Simulation summary

1. Ga$_2$Ag$_2$Se$_3$S (C2, no. 5), sulfur vacancy (VS): DD-RSH-CAM transition level ε(2+/0) measured from the VBM 0.87 eV, transition level ε(2+/0) measured down from the CBM 1.24 eV, acceptor ionization energy (0/1-) 1.81 eV, transition level ε(0/1-) measured down from the CBM 0.30 eV, transition level ε(1-/2-) measured from the VBM 2.09 eV, transition level ε(1-/2-) measured down from the CBM 0.02 eV
2. SbAsSe$_3$ (Pnma, no. 62), nitrogen on the selenium site (NSe), Wyck. 4c, x/a = 0.3, y/b = 0.25, z/c = 0.71: HSE06 hybrid DFT (remark: further charges may be stable) transition level ε(1+/1-) measured from the VBM 0.13 eV, transition level ε(1+/1-) measured down from the CBM 0.81 eV
3. marcasite-type RuP2 (Pnnm), C on P's site: r2SCAN with HSE06 band edges (remark: further charges may be stable) transition level ε(1+/1-) measured from the VBM 0.71 eV, transition level ε(1+/1-) measured down from the CBM 0.35 eV
4. HgCuAgGeS$_4$ (I-4, no. 82), strontium on the silver site (SrAg): r2SCAN with HSE06 band edges transition level ε(1+/0) measured from the VBM 1.03 eV, donor ionization energy (1+/0) 0.01 eV
5. ZrHfO$_4$ (Pc, no. 7), strontium-aluminum pair (SrHf–AlZr), atomically ordered alloy: HSE06 hybrid DFT (remark: the host may rearrange around Al_Zr–Sr_Hf(-1)) transition level ε(1-/3-) measured from the VBM 1.81 eV, transition level ε(1-/3-) measured down from the CBM 3.78 eV
6. Zn$_2$GeSiN$_4$ (I-4, no. 82), zinc vacancy (VZn), Wyck. 2c, x/a = 0, y/b = 0.5, z/c = 0.25: DD-RSH-CAM transition level ε(1-/2-) measured from the VBM 2.26 eV, transition level ε(1-/2-) measured down from the CBM 2.32 eV
7. Ba$_3$As$_{14}$ (P2$_1$/c, no. 14), sulfur on the arsenic site (SAs), 4e Wyckoff site, (x, y, z) = (0.39, 0.56, 0.82): r2SCAN+rVV10 with HSE06 band edges transition level ε(1+/0) measured from the VBM 0.93 eV, donor ionization energy (1+/0) 0.83 eV, acceptor ionization energy (0/1-) 1.34 eV, transition level ε(0/1-) measured down from the CBM 0.41 eV
8. BiB$_3$O$_6$ (Pca2$_1$, no. 29), lead on the bismuth site (PbBi): HSE06 hybrid DFT transition level ε(1+/0) measured from the VBM 0.70 eV, donor ionization energy (1+/0) 4.68 eV, acceptor ionization energy (0/1-) 0.98 eV, transition level ε(0/1-) measured down from the CBM 4.39 eV
9. K$_3$Ge(OH)S$_3$·H$_2$O (P-1, no. 2), oxygen vacancy (VO), site multiplicity 2, Wyckoff letter i, coordinates 0.46, 0.51, 0.21: HSE06 hybrid DFT (remark: further charges may be stable) transition level ε(2+/0) measured from the VBM 1.28 eV, transition level ε(2+/0) measured down from the CBM 2.99 eV
10. CdGa4As4Se (R3m), Si on Ga's site, site 3a at 0 0 0.4: HSE06 hybrid DFT transition level ε(1+/0) measured from the VBM 1.11 eV, donor ionization energy (1+/0) 0.00 eV
11. BiAgF$_4$ (P4/mmm, no. 123), oxygen on the fluorine site (OF): HSE06 hybrid DFT (remark: further charges may be stable) acceptor ionization energy (0/1-) 1.01 eV, transition level ε(0/1-) measured down from the CBM 2.80 eV
12. MgAg$_2$GeS$_4$ (I-4, no. 82), sulfur vacancy (VS): DD-RSH-CAM (remark: further charges may be stable) transition level ε(2+/0) measured from the VBM 1.18 eV, transition level ε(2+/0) measured down from the CBM 1.90 eV
13. H-type La$_2$Si$_2$O$_7$, aluminum on the silicon site (AlSi), site multiplicity 2, Wyckoff letter i, coordinates 0.16, 0.19, 0.41: HSE06 hybrid DFT transition level ε(1+/1-) measured from the VBM 1.01 eV, transition level ε(1+/1-) measured down from the CBM 5.87 eV
14. K3P6N11 (P4132), N vacancy, site 12d at 0.12 0.2 0.45: DD-RSH-CAM (remark: further charges may be stable) transition level ε(2-/3-) measured from the VBM 5.84 eV, transition level ε(2-/3-) measured down from the CBM 1.10 eV
15. ZnS (P3m1, no. 156), sulfur-on-zinc antisite defect (SZn), 1b site (1/3, 2/3, 0.13): DD-RSH-CAM transition level ε(1-/2-) measured from the VBM 2.74 eV, transition level ε(1-/2-) measured down from the CBM 1.36 eV
16. InCa$_3$P$_3$ (Pnma, no. 62), lithium on the calcium site (LiCa), Wyck. 4c, x/a = 0.27, y/b = 0.25, z/c = 0.29: r2SCAN with HSE06 band edges (remark: further charges may be stable) acceptor ionization energy (0/1-) 0.14 eV, transition level ε(0/1-) measured down from the CBM 1.54 eV
17. schafarzikite-type ZnSb$_2$O$_4$, aluminum on the zinc site (AlZn): HSE06 hybrid DFT transition level ε(1+/0) measured from the VBM 3.49 eV, donor ionization energy (1+/0) 0.14 eV
18. Ge$_2$ON$_2$ (Cmc2$_1$, no. 36), nickel on the germanium site (NiGe): r2SCAN with HSE06 band edges transition level ε(1+/0) measured from the VBM 0.82 eV, donor ionization energy (1+/0) 3.61 eV, acceptor ionization energy (0/1-) 1.66 eV, transition level ε(0/1-) measured down from the CBM 2.78 eV, transition level ε(1-/2-) measured from the VBM 3.60 eV, transition level ε(1-/2-) measured down from the CBM 0.83 eV
19. BaS$_3$ (P-42$_1$m, no. 113), phosphorus on the sulfur site (PS), Wyck. 2c, x/a = 0, y/b = 0.5, z/c = 0.21: DD-RSH-CAM transition level ε(1+/0) measured from the VBM 0.84 eV, donor ionization energy (1+/0) 2.08 eV, acceptor ionization energy (0/1-) 1.29 eV, transition level ε(0/1-) measured down from the CBM 1.63 eV
20. monoclinic ZrO$_2$, ruthenium in an interstitial position ($\mathrm{Ru_{i}}$): DD-RSH-CAM (remark: further charges may be stable) transition level ε(1+/0) measured from the VBM 4.57 eV, donor ionization energy (1+/0) 1.70 eV, transition level ε(0/2-) measured from the VBM 5.45 eV, transition level ε(0/2-) measured down from the CBM 0.82 eV
21. Ir$_2$GaBiS$_6$ (P2$_1$/m, no. 11), iridium-on-gallium antisite defect (IrGa): HSE06 hybrid DFT (remark: further charges may be stable) transition level ε(1+/0) measured from the VBM 0.26 eV, donor ionization energy (1+/0) 1.38 eV, transition level ε(0/3-) measured from the VBM 1.36 eV, transition level ε(0/3-) measured down from the CBM 0.29 eV, transition level ε(3-/4-) measured from the VBM 1.55 eV, transition level ε(3-/4-) measured down from the CBM 0.10 eV
22. MgO (Fm-3m), B on Mg's site next to N on O's site: PBE0 (remark: B_Mg–N_O(+4) has rearranged away from the named sites; B_Mg–N_O(+4) may not be converged) transition level ε(4+/0) measured from the VBM 1.73 eV
23. Mg$_3$Te$_2$Se (Cc, no. 9), interstitial magnesium ($\mathrm{Mg_{i}}$): r2SCAN+rVV10 with HSE06 band edges (remark: further charges may be stable) transition level ε(2+/1+) measured from the VBM 2.52 eV, transition level ε(2+/1+) measured down from the CBM 0.69 eV, transition level ε(1+/0) measured from the VBM 2.82 eV, donor ionization energy (1+/0) 0.38 eV
24. Mg2Pt3O8 (C2/m), interstitial H: DD-RSH-CAM transition level ε(1+/0) measured from the VBM 2.53 eV, donor ionization energy (1+/0) 1.60 eV, acceptor ionization energy (0/1-) 3.37 eV, transition level ε(0/1-) measured down from the CBM 0.76 eV
25. baddeleyite-type HfO$_2$, lithium-yttrium pair ($\mathrm{Li_{i}}$–$\mathrm{Y_{Hf}}$): HSE06 hybrid DFT transition level ε(1+/0) measured from the VBM 0.28 eV, donor ionization energy (1+/0) 5.40 eV
26. Nb$_2$Ba$_2$O$_7$ (Cmc2$_1$, no. 36), carbon on the oxygen site (CO), 4a (0, 0.4, 0.28): HSE06 hybrid DFT (remark: further charges may be stable) transition level ε(4+/3+) measured from the VBM 1.90 eV, transition level ε(4+/3+) measured down from the CBM 2.36 eV, transition level ε(3+/2+) measured from the VBM 2.48 eV, transition level ε(3+/2+) measured down from the CBM 1.77 eV, transition level ε(2+/2-) measured from the VBM 2.81 eV, transition level ε(2+/2-) measured down from the CBM 1.44 eV
27. HgBaSe$_2$ (Pmc2$_1$, no. 26), mercury-on-selenium antisite defect (HgSe), 2a (0, 0.23, 0.62): DD-RSH-CAM (remark: further charges may be stable) transition level ε(2+/0) measured from the VBM 1.39 eV, transition level ε(2+/0) measured down from the CBM 0.51 eV, transition level ε(0/2-) measured from the VBM 1.76 eV, transition level ε(0/2-) measured down from the CBM 0.15 eV
28. HgMg$_3$S$_4$ (P-43m, no. 215), nitrogen on the sulfur site (NS): HSE06 hybrid DFT transition level ε(3+/1+) measured from the VBM 0.69 eV, transition level ε(3+/1+) measured down from the CBM 2.29 eV, transition level ε(1+/1-) measured from the VBM 1.13 eV, transition level ε(1+/1-) measured down from the CBM 1.85 eV
29. HfCa$_2$O$_4$ (Pbam, no. 55), hydrogen in an interstitial position ($\mathrm{H_{i}}$): DD-RSH-CAM transition level ε(1+/1-) measured from the VBM 4.64 eV, transition level ε(1+/1-) measured down from the CBM 2.35 eV
30. Cu2Al2Se3S (C2), V on Cu's site: r2SCAN with HSE06 band edges transition level ε(2+/1+) measured from the VBM 0.29 eV, transition level ε(2+/1+) measured down from the CBM 2.17 eV, transition level ε(1+/0) measured from the VBM 1.76 eV, donor ionization energy (1+/0) 0.70 eV
31. Hf2ON2 (I4/mmm), N vacancy: r2SCAN with HSE06 band edges (remark: further charges may be stable) transition level ε(3+/2+) measured from the VBM 0.52 eV, transition level ε(3+/2+) measured down from the CBM 2.50 eV, transition level ε(2+/1+) measured from the VBM 1.15 eV, transition level ε(2+/1+) measured down from the CBM 1.88 eV, donor ionization energy (1+/0) 0.04 eV
32. SbSiTe₃ (R3̄), As(Te) center: r2SCAN+rVV10 with HSE06 band edges acceptor ionization energy (0/1-) 0.01 eV, transition level ε(0/1-) measured down from the CBM 0.91 eV